{"formula": "Ta2Hf2GeSi", "sg": "P4mm", "xc": "DFT (PBEsol)", "D(E) averaged from about 0.2 eV below to about 0.2 eV above EF [states/eV per atom]": 0.622}
{"formula": "rhombohedral ordered CdSe₀.₅Te₀.₅", "sg": "R3m", "xc": "HSE06 hybrid DFT", "calculated band gap [eV]": 1.04}